First-principles data

Crystal	Space group	Theory	Remark	Largest local magnetic moment (spin contribution) [μ_B]
monoclinic Mg3NiF8	#10	PBEsol	-	1.709
rhombohedral Mg2TaMoO6	#146	PBEsol	not the ground state	2.272